Simulation summary

- In$_{2}$Pt$_{8}$As(101) slab [P4/mmm], top layer Pt, then Pt: DFT (r2SCAN) workfunction 5.06 eV
- Zn$_{4}$Au$_{3}$AgBa$_{2}$(001) slab [P-4m2], top layer Zn, then AgAu: DFT (r2SCAN) workfunction 4.10 eV
- NbCaO$_{3}$(01-12) slab [R3c], top layer O, then Ca: DFT (r2SCAN) workfunction 1.69 eV
- Co$_{5}$Ge$_{3}$(221) slab [Cmmm], top layer CoGe, then Co$_{3}$Ge: DFT (r2SCAN) workfunction 4.65 eV
- Y$_{2}$Si$_{9}$B$_{36}$C(20-1) slab [Cm], top layer a half-occupied layer of Y, then Si: DFT (r2SCAN) workfunction 3.98 eV
- cubic Zr$_{2}$C(110) slab, top layer Zr, then C: DFT (r2SCAN) workfunction 2.82 eV
- Al$_{2}$TaTi$_{3}$(10-10) slab [P-3m1], top layer TiAl, then TiTa: DFT (r2SCAN) workfunction 3.93 eV
- InTaSe2 [P-6m2], (10-11) surface, ending in half a plane of Se over Se and Ta: DFT (r2SCAN) workfunction 5.05 eV
- IrFeZnO$_{6}$(0001) slab [P-31c], top layer 3 O, then FeIr: DFT (r2SCAN) workfunction 7.91 eV
- Al$_{3}$Cr$_{4}$Sc$_{2}$C$_{3}$(20-1) slab [C2/c], top layer Cr, then Cr, C and Sc: DFT (r2SCAN) workfunction 3.71 eV
- V$_{4}$NiS$_{8}$(31-2) slab [C2/m], top layer a half-occupied layer of S, then S and V: DFT (r2SCAN) workfunction 5.45 eV
- Al$_{8}$YLa$_{3}$(0001) slab [P3m1], top layer a half-occupied layer of Al, then La: DFT (r2SCAN) workfunction 2.42 eV
- Ti$_{8}$ON$_{4}$(101) slab [P-4m2], top layer 2 Ti, then Ti$_{2}$N: DFT (r2SCAN) workfunction 3.09 eV
- Au$_{3}$PdLa$_{2}$Ge$_{4}$(001) slab [P4mm], top layer La, then Au: DFT (r2SCAN) workfunction 2.87 eV
- ordered NiGe$_{0.125}$Si$_{0.875}$(001) slab [P-1], top layer Ni$_{4}$GeSi$_{3}$, then Ni$_{4}$Si$_{4}$: DFT (r2SCAN) workfunction 4.80 eV
- EuNi₂P₄ [Fddd], (111)-oriented surface, Eu termination above 2 P: DFT (r2SCAN) workfunction 3.53 eV